With PBEsol, we obtain for a (0 0 1) slab of orthorhombic NiSi [Pnma] (film thickness 8.3 Å) a calculated band gap Eg of 0.00 eV. Experimentally, bulk NiSi (Pnma) has a band gap of 0 eV (metallic, no gap).
With HSE06, we obtain for a (11-20) slab of CuSnSb [P3m1] (film thickness 10.1 Å) a calculated band gap Eg of 0.00 eV.
With HISS, we obtain for the (100) surface of K2CN2 [C2/m] (5.4 Å film) a calculated band gap Eg of 3.18 eV.
With HSE12, we obtain for the (110) surface of ScTiAg4 [P4/mmm] (9.7 Å film) a calculated band gap Eg of 0.00 eV.
With r2SCAN, we obtain for a (1 0 0) slab of BaPtIn3 [I4mm] (film thickness 9.5 Å) a calculated band gap Eg of 0.00 eV.
Calculations on an isolated sheet of PdN2O6 [P2_1/c] (2-layer-thick film) with HSE06 yield a calculated band gap Eg of 3.58 eV.
With HISS+SOC, we obtain for RuRhZnSn [F-43m] a calculated band gap Eg of 0.00 eV.
With HSE06, we obtain for YScAg4 [Cmmm] a calculated band gap Eg of 0.00 eV.
With MVS, we obtain for PtRu3Al4 [P4/mmm] a calculated band gap Eg of 0.00 eV.
With HSE06, we obtain for Ag2HgGeTe3S [P1] a calculated band gap Eg of 0.88 eV.
With HSE12s, we obtain for a (101) film of Nb2Pt (about 12 Å thick, with Ta for the outermost Nb) a calculated band gap Eg of 0.00 eV.
With mBEEF, we obtain for a (0001) slab of Ag3Te [P6_3/mmc] (film thickness 7.1 Å) a calculated band gap Eg of 0.00 eV.
With PBEsol+DMFT, we obtain for LaCrF6 [Fm-3m] a calculated band gap Eg of 4.38 eV.
Calculations on a (11-20)-cut slab of BaLa3 (~11 Å thick) with HSE12s yield a calculated band gap Eg of 0.00 eV.
With HSE06, we obtain for a (1 0 0) slab of Rb4OBr2 [I4/mmm] (film thickness 10.8 Å) a calculated band gap Eg of 1.78 eV.
Calculations on a (1 0 0) slab of KHBr2 [I4/mcm] (film thickness 3.6 Å) with PBEsol yield a calculated band gap Eg of 4.83 eV.
With HISS, we obtain for a (0 0 1) slab of Sc5Bi4Se [I4/mmm] (film thickness 14.6 Å) a calculated band gap Eg of 0.00 eV.
With HSE06, we obtain for a (0 1 0) slab of VMo2 [Cmcm] (film thickness 19.5 Å) a calculated band gap Eg of 0.00 eV.
Calculations on a (1 0 0) slab of ZrMn2B2 [I4/mmm] (film thickness 10.1 Å) with HSE06 yield a calculated band gap Eg of 0.00 eV.
With PBEsol, we obtain for a (10-10)-cut slab of Ti3Ni3GeSi2 (with a thickness of about 10 Å, orientation given in the ordered crystal's own axes) a calculated band gap Eg of 0.00 eV.
With HSE06, we obtain for a (1 1 0) slab of Ti2VSn [P4/mmm] (film thickness 11.7 Å) a calculated band gap Eg of 0.00 eV.
With HSE06, we obtain for RhPt2Ni5 [I4/mmm] a calculated band gap Eg of 0.00 eV.
With HSE06, we obtain for CaMg5La2 [I4/mmm] a calculated band gap Eg of 0.00 eV.
With HSE06, we obtain for a (100) film of SrLa4Pt4 (about 10 Å thick (on the ordered crystal's own axes), with Sc for the outermost La) a calculated band gap Eg of 0.00 eV.